amorphous SiO$_{2}$ with 4.1 OH/nm², reaction O-H* + Hf(NEtMe)4 → O-Hf(NEtMe)3* + HNEtMe (Hf(NEtMe)4 = tetrakis(ethylmethylamido)hafnium) at a full inhibitor layer of acetic acid (bound by AcOH + OH* → C2H3O2* + H2O; 3.4 per nm²), 1.45 nm² periodic slab, gas held at 10 Pa; transition-state theory on rev-vdW-DF2//r2SCAN+rVV10 (remark: not checked against measurements; from a constrained structure, not a true saddle; one patch of a glass that a learned potential made; the slab has a lower form; with estimated vibrations); Arrhenius parameter E$_{a}$ for the rate constant from the adsorbed state at 250 °C: 0.56 eV; log10 of the forward rate constant from the adsorbed state (s⁻¹) at 250 °C: 7.7; log k$_{b}$ (base 10, backward reaction, s⁻¹) at 250 °C: 6.5; log10 of the fraction of impinging molecules that react at 250 °C: -10.0
amorphous TiO$_{2}$ with 4.1 OH/nm², reaction [C4H9O3P]H* + MoO2Cl2 → [C4H9O3P]MoO2Cl* + HCl at a full inhibitor layer of butylphosphonic acid (bound by BuPO3H2 + OH* → PC4H10O3* + H2O; 3.4 per nm²), 1.46 nm² periodic slab, gas held at 10 Pa; transition-state theory on rev-vdW-DF2//r2SCAN+rVV10 (remark: not checked against measurements; from a constrained structure, not a true saddle; one patch of a glass that a learned potential made; the products lie above the transition state; with estimated vibrations); Arrhenius parameter E$_{a}$ for the rate constant from the adsorbed state at 400 °C: 0.35 eV; log10 of the forward rate constant from the adsorbed state (s⁻¹) at 400 °C: 10.6; log10 of the fraction of impinging molecules that react at 400 °C: -5.3
amorphous HfO$_{2}$ with 6.7 OH/nm², reaction O-H* + RuCp2 → O-Ru(C5H5)* + CpH (RuCp2 = bis(cyclopentadienyl)ruthenium), 1.19 nm² periodic slab, gas held at 10 Pa; transition-state theory on rev-vdW-DF2//r2SCAN+rVV10 (remark: this method missed its lab check on sticking probabilities; one patch of a glass that a learned potential made); Arrhenius parameter E$_{a}$ for the rate constant from the adsorbed state at 250 °C: 1.96 eV; log10 of the forward rate constant from the adsorbed state (s⁻¹) at 250 °C: -7.1; log k$_{b}$ (base 10, backward reaction, s⁻¹) at 250 °C: 6.8; log10 of the fraction of impinging molecules that react at 250 °C: -16.1
clean Ru(0001), reaction Ru(C6H6)(chd) → C12H13Ru* + H* (by C-H scission; Ru(C6H6)(chd) = (benzene)(1,3-cyclohexadiene)ruthenium) at a full inhibitor layer of aniline (bound by aniline → C6H6N* + ½ H2; 1.9 per nm²), 1.57 nm² periodic slab, gas held at 10 Pa; transition-state theory on r2SCAN+rVV10 (remark: not checked against measurements; a spectator ligand has slipped on or left its metal; an unconfirmed saddle; the top may be a constrained point on the way into the layer; with estimated vibrations); Arrhenius parameter E$_{a}$ for the rate constant from the adsorbed state at 250 °C: 0.86 eV; log10 of the pre-exponential factor for the reaction from the adsorbed state in s⁻¹ at 250 °C: 12.9; log10 of the forward rate constant from the adsorbed state (s⁻¹) at 250 °C: 4.6; log k$_{b}$ (base 10, backward reaction, s⁻¹) at 250 °C: 10.4; log10 of the fraction of impinging molecules that react at 250 °C: -4.2
amorphous Si3N4 with 4.3 NH2 and 4.3 NH per nm², reaction N-H* + MoO2(acac)2 → N-MoO2(acac)* + Hacac (MoO2(acac)2 = bis(acetylacetonato)dioxomolybdenum) at a full inhibitor layer of acetic acid (bound by AcOH + NH2* → C2H3O2* + NH3; 4.3 per nm²), less one molecule per cell,, 1.16 nm² cell, gas at 10 Pa; transition-state theory on r2SCAN+rVV10 (remark: not checked against measurements; crowded by its periodic images; its edge-sharing tetrahedra may be unusually reactive; one patch of a glass that a learned potential made; the slab has a lower form; with estimated vibrations); Arrhenius parameter E$_{a}$ for the rate constant from the adsorbed state at 250 °C: 1.28 eV; log10 of the pre-exponential factor for the reaction from the adsorbed state in s⁻¹ at 250 °C: 10.7; log10 of the forward rate constant from the adsorbed state (s⁻¹) at 250 °C: -1.6
amorphous Al$_{2}$O$_{3}$ with 7.2 OH/nm², reaction [C4H9O3P]H* + Ru(EtCp)2 → [C4H9O3P]Ru(EtCp)* + EtCpH (Ru(EtCp)2 = bis(ethylcyclopentadienyl)ruthenium) at a full inhibitor layer of butylphosphonic acid (bound by BuPO3H2 + OH* → PC4H10O3* + H2O; 5.4 per nm²), 1.11 nm² periodic slab, gas held at 10 Pa; transition-state theory on HSE06-D3(BJ)//r2SCAN+rVV10 (remark: not checked against measurements; an unconfirmed saddle; one patch of a glass that a learned potential made; the reference layer relaxed to a lower form; the slab has a lower form; with estimated vibrations); Arrhenius parameter E$_{a}$ for the rate constant from the adsorbed state at 250 °C: 4.01 eV; log10 of the forward rate constant from the adsorbed state (s⁻¹) at 250 °C: -26.7; log k$_{b}$ (base 10, backward reaction, s⁻¹) at 250 °C: 7.9; log10 of the fraction of impinging molecules that react at 250 °C: -39.0
clean Mo(110), reaction HfCp(NMe2)3 → C11H22HfN3* + H* (by C-H scission; HfCp(NMe2)3 = (cyclopentadienyl)tris(dimethylamido)hafnium), 1.12 nm² periodic slab, gas held at 10 Pa; transition-state theory on optB88-vdW//r2SCAN+rVV10 (remark: r2SCAN+rVV10 missed its lab check on sticking probabilities; crowded by its periodic images); Arrhenius parameter E$_{a}$ for the rate constant from the adsorbed state at 250 °C: 0.34 eV; log10 of the forward rate constant from the adsorbed state (s⁻¹) at 250 °C: 9.7; log k$_{b}$ (base 10, backward reaction, s⁻¹) at 250 °C: 2.7; log10 of the fraction of impinging molecules that react at 250 °C: 0.0
native cobalt oxide, modelled as wurtzite CoO(0001) with 5.7 bridging OH/nm², reaction C6H6N* + H2O → aniline + OH* at a full inhibitor layer of aniline (bound by aniline + OH* → C6H6N* + H2O; 3.6 per nm²), 1.40 nm² periodic slab, gas held at 10 Pa; transition-state theory on optB88-vdW//r2SCAN+rVV10 (remark: r2SCAN+rVV10 missed its lab check on layers' densities and losses; includes a rearrangement of the surface; this method nearly closes the oxide's gap); Arrhenius parameter E$_{a}$ for the rate constant from the adsorbed state at 250 °C: 0.15 eV; log10 of the forward rate constant from the adsorbed state (s⁻¹) at 250 °C: 11.6
clean W(110), reaction SiH3(NiPr2) → SiH2(NiPr2)* + H* (SiH3(NiPr2) = (diisopropylamino)silane) at a full inhibitor layer of butanethiol (bound by BuSH → C4H9* + S* + ½ H2; 2.7 per nm²), 1.48 nm² periodic slab, gas held at 10 Pa; transition-state theory on r2SCAN+rVV10 (remark: not checked against measurements; a higher saddle may lie on the way; the inhibitors move aside, over an unknown barrier; with estimated vibrations); Arrhenius parameter E$_{a}$ for the rate constant from the adsorbed state at 250 °C: 0.02 eV; log10 of the pre-exponential factor for the reaction from the adsorbed state in s⁻¹ at 250 °C: 13.1; log10 of the forward rate constant from the adsorbed state (s⁻¹) at 250 °C: 12.9; log k$_{b}$ (base 10, backward reaction, s⁻¹) at 250 °C: 3.6; log10 of the fraction of impinging molecules that react at 250 °C: 0.0
pristine (100) surface of TiN, reaction [C4H9S]* + MoF6 → F* + [C4H9S]MoF5* at a full inhibitor layer of butanethiol (bound by BuSH → C4H9S* + ½ H2; 5.6 per nm²), 1.78 nm² periodic slab, gas held at 10 Pa; transition-state theory on rev-vdW-DF2//r2SCAN+rVV10 (remark: not checked against measurements; from a constrained structure, not a true saddle; its electronic state is in doubt; the adsorbed precursor is ionized, so this holds only at about one per cell; the reference layer relaxed to a lower form; the top may be a constrained point on the way into the layer; with estimated vibrations); Arrhenius parameter E$_{a}$ for the rate constant from the adsorbed state at 400 °C: 2.03 eV; log10 of the forward rate constant from the adsorbed state (s⁻¹) at 400 °C: -3.0